| Formula | System | Method | Remark | Result |
|---|---|---|---|---|
| wurtzite Ga$_{0.75}$Sc$_{0.25}$N containing 2.08 at.% lanthanum relative to total cations | single-domain, fully relaxed Ga$_{35}$Sc$_{12}$LaN$_{48}$ supercell, one special quasi-random structure | HSE06 | not checked against measurements | elastic stiffness coefficient c11 (Voigt notation) 295 GPa; elastic stiffness coefficient c12 (Voigt notation) 136 GPa; elastic stiffness coefficient c13 (Voigt notation) 116 GPa; elastic stiffness coefficient c33 (Voigt notation) 264 GPa; elastic stiffness coefficient c44 (Voigt notation) 80 GPa |
| wurtzite AlN co-doped with Ca (8.33% of cation sites) and Ti (8.33% of cation sites) | (0001) film, -1% biaxial strain, one Al$_{40}$Ca$_4$Ti$_4$N$_{48}$ SQS, single-domain | r2SCAN | not checked against measurements | elastic stiffness coefficient c11 (Voigt notation) 351 GPa; elastic stiffness coefficient c12 (Voigt notation) 149 GPa; elastic stiffness coefficient c13 (Voigt notation) 118 GPa; elastic stiffness coefficient c33 (Voigt notation) 322 GPa; elastic stiffness coefficient c44 (Voigt notation) 98 GPa |
| HfO$_2$:(Sc,Ta) in the polar Pca2₁ phase, on 12.5% and 12.5% of cation sites respectively | zero stress, single Hf$_{24}$Sc$_4$Ta$_4$O$_{64}$ SQS, single domain, axis 1 ∥ long axis, axis 3 ∥ P (fluorite reference) | r2SCAN | not checked against measurements | elastic stiffness coefficient c11 (Voigt notation) 356 GPa; elastic stiffness coefficient c22 (Voigt notation) 404 GPa; elastic stiffness coefficient c33 (Voigt notation) 399 GPa; elastic stiffness coefficient c23 (Voigt notation) 127 GPa; elastic stiffness coefficient c13 (Voigt notation) 97 GPa; elastic stiffness coefficient c12 (Voigt notation) 133 GPa |
| wurtzite Zn$_{0.67}$Mg$_{0.33}$O containing 4.17 at.% strontium relative to total cations | single-domain, fully relaxed Zn$_{30}$Mg$_{16}$Sr$_2$O$_{48}$ supercell, one special quasi-random structure | LDA | not checked against measurements | elastic stiffness coefficient c11 (Voigt notation) 203 GPa; elastic stiffness coefficient c12 (Voigt notation) 124 GPa; elastic stiffness coefficient c13 (Voigt notation) 111 GPa; elastic stiffness coefficient c33 (Voigt notation) 187 GPa; elastic stiffness coefficient c44 (Voigt notation) 40 GPa |